Al₂GaB₃N₆ (Pm), neutral antisite Ga on the Al sublattice (Ga_Al) (site 2 of 2), 24-atom cell by HSE06 → average outward relaxation of the first-neighbor shell around the defect 0.040 Å, largest host-atom relaxation distance 0.046 Å
Ga₄Pt₃MnY₂ (P-4m2), neutral antisite Ga on the Pt sublattice (Ga_Pt) (5-fold site), 30-atom cell by GGA-PBEsol → average outward relaxation of the first-neighbor shell around the defect 0.001 Å, largest host-atom relaxation distance 0.047 Å
Be4B (P4/nmm), neutral B-on-Be antisite (11-fold site), 40-atom cell by r²SCAN → average outward relaxation of the first-neighbor shell around the defect -0.031 Å, largest host-atom relaxation distance 0.076 Å
YSc2In3N6 (Pmm2), neutral Y-on-In antisite (site 1 of 3), 24-atom cell by r²SCAN → average outward relaxation of the first-neighbor shell around the defect 0.021 Å, largest host-atom relaxation distance 0.049 Å
Ru2CoNi2Al3 (R3m), neutral Ru vacancy (8-fold site), 32-atom cell by r²SCAN → average outward relaxation of the first-neighbor shell around the defect -0.113 Å, largest host-atom relaxation distance 0.167 Å
Pt₃ScLa₂Si₄ (P-4m2), neutral La vacancy (V_La), 30-atom cell by r²SCAN → average outward relaxation of the first-neighbor shell around the defect -0.021 Å, largest host-atom relaxation distance 0.235 Å
Zn₇S₆Te (R3m), neutral antisite Te on the Zn sublattice (Te_Zn) (site 2 of 7), 42-atom cell by r²SCAN → average outward relaxation of the first-neighbor shell around the defect 0.349 Å, largest host-atom relaxation distance 0.388 Å
BiGaSnTe (R3m), neutral Bi vacancy, 28-atom cell by r²SCAN+D3(BJ) → average outward relaxation of the first-neighbor shell around the defect -0.527 Å, largest host-atom relaxation distance 0.600 Å
FrLuO2 (P63/mmc), neutral Lu vacancy, 32-atom cell by r²SCAN (remark: doubtful: the cell's symmetry or starting geometry may have kept it from a lower structure) → average outward relaxation of the first-neighbor shell around the defect 0.319 Å, largest host-atom relaxation distance 0.323 Å
Ga₃Zn₄Ba₂Ge (C222), neutral Ga vacancy (V_Ga) (5-fold site), 30-atom cell by r²SCAN → average outward relaxation of the first-neighbor shell around the defect 0.310 Å, largest host-atom relaxation distance 0.326 Å
Mg₂CaAsSb (P3m1), neutral Mg vacancy (V_Mg) (7-fold site), 45-atom cell by r²SCAN → average outward relaxation of the first-neighbor shell around the defect -0.030 Å, largest host-atom relaxation distance 0.269 Å
In2PSb (Pm), neutral P vacancy (site 1 of 3), 24-atom cell by r²SCAN → average outward relaxation of the first-neighbor shell around the defect -0.140 Å, largest host-atom relaxation distance 0.888 Å
CuMnSnSe4 (Imma), neutral Sn-on-Mn antisite, 28-atom cell by GGA-PBEsol → average outward relaxation of the first-neighbor shell around the defect 0.217 Å, largest host-atom relaxation distance 0.307 Å
V6WGe (Pm-3), neutral Ge-on-V antisite, 32-atom cell by r²SCAN → average outward relaxation of the first-neighbor shell around the defect 0.027 Å, largest host-atom relaxation distance 0.103 Å
AlNaSe₂ (I-42d), neutral antisite Al on the Na sublattice (Al_Na), 32-atom cell by HSE06 → average outward relaxation of the first-neighbor shell around the defect 0.046 Å, largest host-atom relaxation distance 0.054 Å
PtSbAs (P2₁3), neutral antisite Sb on the As sublattice (Sb_As), 48-atom cell by r²SCAN → average outward relaxation of the first-neighbor shell around the defect 0.085 Å, largest host-atom relaxation distance 0.117 Å